compound  symmetry  system  theory  result
rhombohedral Ru2ZrHfSb2 (11-20) surface  R3m  4.4 Å thin film  PBEsol  specific surface energy 1.57 J m-2
hexagonal Ca4Sb2Se (11-20) surface  P-6m2  5.0 Å thin film  PBEsol  ionization potential 3.12 eV
monoclinic GeC5Si2  Cm  -  r2SCAN  shortest interatomic distance d_min 1.577 Å
Nb3CN2  P-6m2  (11-20) surface, 7.5 Å film  PBE  density of states within about 0.2 eV of the Fermi energy 0.627 states/eV per atom